crystal & symmetry & method & result \\
\hline
Lu1 O3 Y1 & No. 156 & PBEsol & calculated bandgap 3.93 eV \\
Cu1 Ga1 S2 & No. 123 & PBE+D3(BJ) & DOS within ~0.2 eV of E_F 0.372 states/eV per atom; mean magnitude of the group velocity on the Fermi surface 7.048 10⁵ m/s \\